DFT results

| Crystal | Case | Functional | Se-Cl distance [Å] | Se-N distance [Å] |
|---|---|---|---|---|
| gaseous SeCl(NiPr2)⁻ | doublet, in loosely held pieces, anion of: chloro(diisopropylamido)selenium | ωB97X-D3(BJ) | 6.110 | 1.777 |